At the r2SCAN meta-GGA level, Hf₄NiIr (I422, #97) shows a states at the Fermi level per eV per atom of its element (Hf 5d) of 1.36, a states at the Fermi level per eV per atom of its element (Ni 3d) of 0.66 and a states at the Fermi level per eV per atom of its element (Ir 5d) of 0.50. At the r2SCAN meta-GGA level, YPt₃Si₂ (C2/m, #12) shows a states at the Fermi level per eV per atom of its element (Y 4d) of 0.57, a states at the Fermi level per eV per atom of its element (Pt 5d) of 0.37 and a states at the Fermi level per eV per atom of its element (Si 3p) of 0.38. At the r2SCAN meta-GGA level, Sc6AuC4 (Cmcm) shows a states at the Fermi level per eV per atom of its element (Sc 3d) of 0.29, a states at the Fermi level per eV per atom of its element (Au 5d) of 0.074 and a states at the Fermi level per eV per atom of its element (C 2p) of 0.18. According to r2SCAN meta-GGA, VNi₂Ir (I-4m2, #119) has a states at the Fermi level per eV per atom of its element (V 3d) of 0.76, a states at the Fermi level per eV per atom of its element (Ni 3d) of 0.71 and a states at the Fermi level per eV per atom of its element (Ir 5d) of 0.51.